Compound & Space group & Case & Method & Remark & Result \\
\hline
Nb4SbSe8 & F-43m & (001) surface, 15.8 Å film & r²SCAN & - & average nearest-neighbor distance 2.581 Å; z_max − z_min of the slab's atomic positions 13.96 Å; minimum nearest-neighbour distance 2.462 Å \\
BaCa6 intermetallic & No. 148 & (10-10) face, 4.7 Å film & GGA-PBEsol & - & average nearest-neighbor distance 3.649 Å; z_max − z_min of the slab's atomic positions 2.869 Å; minimum nearest-neighbour distance 3.569 Å \\
NpOI & No. 129 & freestanding sheet, 2 layers & rVV10 & - & average nearest-neighbor distance 2.702 Å; vertical distance between the top and bottom atoms 15.18 Å; average interlayer spacing 9.101 Å \\
Ti2CoZn intermetallic & No. 123 & (110) face, 10.6 Å film & r²SCAN & - & average nearest-neighbor distance 2.547 Å; z_max − z_min of the slab's atomic positions 8.697 Å; minimum nearest-neighbour distance 2.403 Å \\
Pb5SSe3Te(010) slab & No. 8 & 4.3 Å film & HSE & - & average nearest-neighbor distance 2.807 Å; z_max − z_min of the slab's atomic positions 2.490 Å; minimum nearest-neighbour distance 2.709 Å \\
Ca2Ir2GaAl intermetallic & No. 15 & (001) face, 4.2 Å film & r²SCAN & - & average nearest-neighbor distance 2.574 Å; z_max − z_min of the slab's atomic positions 2.382 Å; minimum nearest-neighbour distance 2.405 Å \\
sodium chloride (NaCl) & - & (001) face, 8.4 Å film & r²SCAN & doubtful & average nearest-neighbor distance 2.763 Å; minimum nearest-neighbour distance 2.731 Å \\
Zr5RhZn4 intermetallic & No. 123 & (110) face, 7.0 Å film & r²SCAN & - & average nearest-neighbor distance 2.806 Å; z_max − z_min of the slab's atomic positions 4.879 Å; minimum nearest-neighbour distance 2.656 Å \\